DFT results

At the HSE06 on r2SCAN geometries level, an O atom (bonded to 2 In and 2 Zn; 3.75 Å from the defect) at an O vacancy (charge 0; the missing O was bonded to 1 In, 1 Ga and 2 Zn; nearest metals Ga at 1.5 Å, In at 1.9 Å, Zn at 2.4 Å, Zn at 2.5 Å and Zn at 3.6 Å) in InGaZnO₄ (amorphous, low density, 5.24 g/cm³) (remark: such values missed their lab check; a learned potential made the glass) shows a quadrupole coupling C_Q of ¹⁷O of -1.63 MHz.